Simulation summary

L10 CuNi, Ag_Ni center, 1 out of 16
functional: DFT (r2SCAN)
energy of substitution: 0.49 eV

tetragonal CuMgBa4Ge4O14 (P-4)
functional: DFT (r2SCAN)
remark: doubtful
reciprocal of the direction-averaged inverse hole effective mass: 3.558 m_e

cubic MoNaF6(001) slab (Fm-3m), 12.6 Å thick film
functional: DFT-PBEsol
magnetization M: 0.12 μB per atom

NiAs-type barium oxide
functional: rigid-ion Morse (force field)
atomic volume: 20.9 Å3/atom

cubic RhPSe(001) slab (P213), 11.6 Å thick film
functional: DFT (r2SCAN)
nearest-neighbor distance averaged over all atoms: 2.299 Å
geometric slab thickness excluding atomic radii: 10.18 Å
minimum interatomic distance: 2.251 Å

Mn4Ir2Rh4Pt2Al3Ga (Fmm2)
functional: WC
mean density of states in a window of roughly ±0.4 eV centred on EF: 0.387 states/eV per atom
spin polarization P close to the Fermi level: 38.97 %
largest atomic spin magnetic moment: 3.564 Bohr magnetons

tetragonal Ga4V2Ca (I4/mmm)
functional: DFT (r2SCAN)
lattice constant a: 6.649 Å
c lattice constant: 5.140 Å
theoretical density: 6.151 g/cm³
nearest-neighbor distance averaged over all atoms: 2.661 Å
minimum interatomic distance: 2.570 Å

tetragonal Co2RhFe(100) slab (I-4m2), 5.4 Å thick film
functional: PET-OMat-S (machine-learned potential)
surface formation energy: 2.37 J/m²

rhombohedral cesium hexafluoroiodate(V) (R-3), (11-20) surface plane, 8.1 Å thick film
functional: DFT (r2SCAN)
VBM depth below vacuum: 7.72 eV

tetragonal NbTi4HfN6 (P4/mmm), Zr_Ti center (site 2 of 2), 1 out of 16
functional: DFT-PBEsol
mean density of states in a window of roughly ±0.4 eV centred on EF: 0.413 states/eV per atom

YSc8 (I4/mmm), (110) surface, 13.8 Å film
functional: MS1
mean density of states in a window of roughly ±0.2 eV centred on EF: 2.229 states/eV per atom

hexagonal TiZrCSe (P63mc), Ti_i[0] center, supercell of 32 atoms
functional: DFT (r2SCAN)
mean density of states in a window of roughly ±0.4 eV centred on EF: 0.371 states/eV per atom

orthorhombic VMg3O4 (Cmmm), Cr_V center, 1 out of 4
functional: hybrid DFT (HSE06)
calculated largest energy gap near the Fermi level: 2.877 eV
calculated energy gap between occupied and unoccupied states: 2.877 eV
total spin magnetic moment of the cell: 1 Bohr magnetons
largest atomic spin magnetic moment: 3.347 Bohr magnetons

cubic AlNi7 (Fm-3m), Cd_Al center, 1 out of 4
functional: r2SCAN+rVV10
mean density of states in a window of roughly ±0.4 eV centred on EF: 0.988 states/eV per atom
spin polarization P close to the Fermi level: -62.38 %
total spin magnetic moment of the cell: 15.65 Bohr magnetons
largest atomic spin magnetic moment: 0.805 Bohr magnetons

BaLaTe2 (R3m), neutral Ba vacancy, 28-atom cell, from the pure elements
functional: PET-OMat-S (machine-learned potential)
ΔEf: 1.52 eV

trigonal Zn3MgSe3Te (P3m1)
functional: hybrid DFT (HSE06)
lattice constant a: 4.155 Å
c lattice constant: 13.60 Å
theoretical density: 4.775 g/cm³
nearest-neighbor distance averaged over all atoms: 2.510 Å
minimum interatomic distance: 2.469 Å

orthorhombic Cu7Ag2 (Immm)
functional: r2SCAN-L
remark: doubtful: it includes the strain energy of another functional's geometry
formation enthalpy: 0.06 eV per atom

K2NiF4-type ZrBa2O4, Zn_Zr center, 1 out of 5
functional: hybrid DFT (HSE06)
calculated largest energy gap near the Fermi level: 3.510 eV
calculated energy gap between occupied and unoccupied states: 0.765 eV
total spin magnetic moment of the cell: 2 Bohr magnetons
largest atomic spin magnetic moment: 0.666 Bohr magnetons

Ti3AgCu4 (Pmm2), Ni substituting for Ag, 1 in 4
functional: DFT-PBEsol
energy of substitution: -0.59 eV

tetragonal ZnCd2SeTe2(100) slab (I-4m2), 8.8 Å thick film
functional: TASK
VBM depth below vacuum: 5.57 eV

monoclinic Ni8Ir2Fe (C2/m)
functional: DFT-PBEsol
minimum interatomic distance: 2.452 Å

orthorhombic Al3ZnCu4 (Pmma), V_Cu[0] center (site 1 of 2), supercell of 32 atoms
functional: rMS-RPBEl
mean density of states in a window of roughly ±0.4 eV centred on EF: 0.212 states/eV per atom

hexagonal SnCdEu(10-10) slab (P63mc), 4.2 Å thick film
functional: HISS
work function: 3.66 eV

Li4IrO4 (I4/m), (110) surface, 10.1 Å film
functional: DFT-PBEsol
remark: not the ground state
E_vac − E_CBM: 3.93 eV

Cs2SiH6 (Fm-3m), neutral Si vacancy, 36-atom cell, from the pure elements
functional: DFT (r2SCAN)
ΔEf: 2.25 eV

tetragonal CdSb2 (I4122), Sb_Cd[0] center, 24-atom supercell, Cd-rich conditions
functional: DFT (r2SCAN)
ΔEf: 1.65 eV

HfZrTa2Se8 (Cm), Sb substituting for Se (site 6 of 8), 1 in 16
functional: r2SCAN+rVV10
mean density of states in a window of roughly ±0.4 eV centred on EF: 0.358 states/eV per atom

hexagonal Na3Ba3As2Bi(10-10) slab (P-62m), 7.1 Å thick film
functional: DFT (r2SCAN)
E_vac − E_CBM: 1.77 eV

monoclinic Sc5RbTe4Se4 (Cm)
functional: DFT-PBEsol
atomic volume: 27.8 Å3/atom

orthorhombic Zn2Hg3SeTe4(010) slab (Imm2), 4.4 Å thick film
functional: hybrid DFT (HSE06)
VBM depth below vacuum: 5.44 eV

Y5PdAl4 (P4/mmm), (110) surface, 10.0 Å film
functional: vdW-DF2
calculated band-gap energy: 0.00 eV

monoclinic ZrHfS2Se2 (P2/m)
functional: optB86b-vdW
calculated largest energy gap near the Fermi level: 0.449 eV
calculated energy gap between occupied and unoccupied states: 0.449 eV